Q: What does DD-RSH-CAM give for interstitial Mg in zinc-blende ZnS [F-43m]?
A: The distance between Mg and its nearest neighbor S in the +2 charge state is 2.33 Å and the distance between Mg and its nearest neighbor S in the +1 charge state is 2.40 Å.